DFT results

At the r2SCAN+U level, LaBi$_{4}$Fe$_{5}$O$_{15}$ [P1] (remark: without LO-TO splitting) shows a highest-frequency Γ mode without LO–TO splitting of 668 cm⁻¹. At the r2SCAN meta-GGA level, the (001) face of La$_{3}$HgO$_{2}$ [C2/m] shows a surface energy of 0.65 J/m². At the r2SCAN meta-GGA level, Ti$_{4}$Mn$_{2}$Si$_{5}$ [Ibam] shows a magnetic moment of 0.00 μ_B/atom. According to r2SCAN meta-GGA, the (011) surface of Cd2P2O7 [P-1] has a VBM depth below vacuum of 7.52 eV. According to r2SCAN meta-GGA, mullite-type Bi$_{2}$Fe$_{4}$O$_{9}$ has an iron-57 quadrupolar splitting (QS) of 0.79 mm/s. At the r2SCAN meta-GGA level, Heusler Pd2MnAl [Fm-3m] shows a cell volume per atom of 14.5 A^3/atom. According to r2SCAN+rVV10, CaCd3Se4 [P-43m] has an E$_{f}$ of -1.02 eV atom⁻¹. At the an optimally tuned hybrid (PBE-based) level, AgZn$_{2}$GaSe$_{4}$ [I-42m] shows a tuned short-range Hartree–Fock exchange fraction of 32.8 % and a spread Ω of the Wannier function used in the optimal tuning of 2.39 Å². According to phonons alone in r2SCAN, at 300 K, Ti$_{2}$GeN [P6$_{3}$/mmc] has an electron λ$_{mfp}$ (300 K, r2SCAN) of 5.7 nm. At the r2SCAN, with independent particles level, ThRhCd$_{2}$ [Cmcm] (gap: HSE06) shows a thickness for OD 3 at 193 nm of 57 nm, a film refractive index at 193 nm of 1.08 and a film extinction coefficient at 193 nm of 1.97. According to r2SCAN+rVV10, MoNi$_{8}$ [I4/mmm] has an E$_{f}$ of 0.00 eV atom⁻¹. At the r2SCAN meta-GGA level, PtZnGe [F-43m] shows a cell volume per atom of 17.3 A^3/atom. According to r2SCAN meta-GGA, Sc3CuAl3Ge2 [P-62m] has a B$_{0}$ of 101 GPa. At the r2SCANh level, CsNbS$_{5}$ [P2$_{1}$/c] shows a calculated min. direct gap of 2.23 eV, a bandgap calculated with spin–orbit coupling (SOC) of 2.20 eV, a mass density of 3.39 g/cc and an E$_{hull}$ (compound itself excluded from the hull) of -2 meV/atom. According to r2SCAN meta-GGA, CsSrP [P4/nmm] has a cell volume per atom of 39.1 A^3/atom. At the r2SCAN, from the Fermi surface level, MoPt [Pmma] shows a mean plasma frequency of 5.18 eV. According to HSE06 hybrid DFT, Sr$_{3}$P$_{4}$ [Fdd2] has a maximum directional lattice thermal conductivity κ$_{lat}$ at T = 300 K (BTE with HSE06 force constants) of 2.34 W/(m K). According to r2SCAN+U, with HSE06's ε∞, inverse spinel NiFe$_{2}$O$_{4}$ [Imma] has a static relative permittivity of 13.2. Measurements on NiFe2O4 (spinel, Fd-3m) find a static permittivity of 8.9 (microwave ferrite material). According to HSE06, on the structure from r2SCAN+U, Li5MnF8 [Cmmm] has an electronic dielectric constant of 2.04. At the r2SCAN+D4 level, Sb$_{4}$Se$_{3}$ [Pnma] shows a mass density of 5.12 g/cc and an E$_{hull}$ (compound itself excluded from the hull) of 79 meV/atom. At the r2SCAN meta-GGA level, MgSc$_{2}$S$_{3}$ [Immm] shows a cell volume per atom of 17.7 A^3/atom. According to r2SCAN meta-GGA, the (110) face of RhCuB [Fdd2] has a WF of 4.51 eV. According to r2SCAN with the gap of HSE06, with independent particles, Cd$_{2}$ZnTe$_{3}$ [Cc] has a largest principal refractive index at 1550 nm of 2.74. According to r2SCAN meta-GGA, Sc$_{4}$BSe$_{3}$ [Cmmm] has a shear modulus of elasticity of 63 GPa and a modulus of elasticity of 153 GPa.